{"formula": "InP with 1×10¹⁵ cm⁻³ Cd at +0.35% strain", "xc": "VASP (PBEsol)", "remark": "the next with an even envelope", "energy difference between the ground state and the next level [meV]": 14.2}
{"formula": "GaP with 4×10¹⁴ cm⁻³ Zn at +0.15% strain", "xc": "VASP (PBEsol)", "remark": "the next with an even envelope", "energy difference between the ground state and the next level [meV]": 7.35}
{"formula": "magnesium-doped GaP with a dopant concentration of 1.5×10¹³ cm⁻³ under an applied strain of +0.6%", "xc": "VASP (PBEsol)", "remark": "the next with an even envelope", "energy difference between the ground state and the next level [meV]": 31.2}
{"formula": "GaP containing 6×10¹⁵ beryllium atoms per cm³ and subjected to +0.6% strain", "xc": "VASP (PBEsol)", "remark": "the next with an even envelope", "energy difference between the ground state and the next level [meV]": 31.3}
{"formula": "GaAs with 2×10¹³ cm⁻³ Ge at +0.3% strain", "xc": "VASP (PBEsol)", "remark": "the next with an even envelope", "energy difference between the ground state and the next level [meV]": 9.98}
{"formula": "Si with 4×10¹⁴ cm⁻³ Ga at +0.4% strain", "xc": "VASP (r2SCAN)", "remark": "the next with an even envelope", "energy difference between the ground state and the next level [meV]": 29.6}
{"formula": "zinc-doped GaAs with a dopant concentration of 2×10¹³ cm⁻³ under an applied strain of +0.3%", "xc": "VASP (PBEsol)", "remark": "the next with an even envelope", "energy difference between the ground state and the next level [meV]": 9.84}
{"formula": "arsenic-doped silicon (1.3×10¹⁴ cm⁻³) at a strain of −0.4%", "xc": "VASP (r2SCAN)", "remark": "the next with an even envelope", "energy difference between the ground state and the next level [meV]": 9.74}
{"formula": "antimony-doped silicon (7×10¹⁴ cm⁻³) at a strain of −0.025%", "xc": "VASP (PBEsol)", "remark": "the next with an even envelope", "energy difference between the ground state and the next level [meV]": 6.54}
{"formula": "Si with B impurities at a level of 1×10¹⁵ atoms/cm³", "xc": "VASP (PBEsol)", "remark": "the next with an even envelope", "energy difference between the ground state and the next level [meV]": 0}
{"formula": "silicon under −0.08% strain with bismuth impurities at a concentration of 5×10¹⁶/cm³", "xc": "VASP (r2SCAN)", "remark": "the next with an even envelope", "energy difference between the ground state and the next level [meV]": 23.5}
{"formula": "zinc-doped InP with a dopant concentration of 3×10¹³ cm⁻³ under an applied strain of +0.55%", "xc": "VASP (r2SCAN)", "remark": "the next with an even envelope", "energy difference between the ground state and the next level [meV]": 25.6}
{"formula": "InP containing 1×10¹⁶ beryllium atoms/cm³ at a strain of −0.4%", "xc": "VASP (r2SCAN)", "remark": "the next with an even envelope", "energy difference between the ground state and the next level [meV]": 13.7}
{"formula": "silicon-doped GaAs with a dopant concentration of 1×10¹³ cm⁻³ under an applied strain of +0.3%", "xc": "effective-mass theory with HSE06 parameters and dopant level", "remark": "the next with an even envelope", "energy difference between the ground state and the next level [meV]": 12.9}
{"formula": "SiC containing 3×10¹⁶ phosphorus atoms/cm³ at a strain of +0.6%", "xc": "VASP (r2SCAN)", "remark": "the next with an even envelope", "energy difference between the ground state and the next level [meV]": 32.4}
{"formula": "aluminum-doped silicon (4×10¹⁴ cm⁻³) at a strain of +0.4%", "xc": "VASP (PBEsol)", "remark": "the next with an even envelope", "energy difference between the ground state and the next level [meV]": 27.0}